When the (001) surface of LiAl2SbTe2 (I-4m2) is calculated with r2SCAN+rVV10, the surface energy is 0.44 J m⁻².
When an intermetallic VFePt2(101) slab (P4/mmm) is calculated with r2SCAN, the surface energy is 2.25 J m⁻².
When a (01-12) slab of cobalt aluminum oxide (CoAl3O6) (R3) (no spin) is calculated with r2SCAN, the surface energy is 1.92 J m⁻².
We ran r2SCAN on the (10-11) surface of La2Co5Ga2 (R-3m) and found that its surface energy is 1.24 J m⁻².
We ran r2SCAN on a Th2O2S(105) slab (I4/mmm) and found that its surface energy is 0.54 J m⁻².
We ran r2SCAN+rVV10 on the (112) surface of Ac2MgTiS6 (P21/c) and found that its surface energy is 0.79 J m⁻².
When the (210) surface of SnTe (P213) is calculated with r2SCAN+rVV10, the surface energy is 0.38 J m⁻².
We ran r2SCAN on the (101) surface of NaBeAsO4 (I-4) and found that its surface energy is 0.70 J m⁻².
When a (110) slab of lithium zinc aluminum sulfide (LiZn2AlS4) (Pc) is calculated with r2SCAN, the surface energy is 0.50 J m⁻².
We ran r2SCAN on a Ti7Ba32SiN32(110) slab (P1) (remark: may be polar) and found that its surface energy is 0.68 J m⁻².
When the (11-20) surface of BeMoN2 (R3m) is calculated with r2SCAN, the surface energy is 2.99 J m⁻².
When a Ta4Ti6Sc3NaNS25(0001) slab (P3) is calculated with r2SCAN, the surface energy is 0.05 J m⁻².